Computed values

[BLYP] CoZnTe₂ (space group P4̄m2), +3% biaxial strain parallel to (001), zero out-of-plane strain: magnetic moment = 0.0 μ_B/atom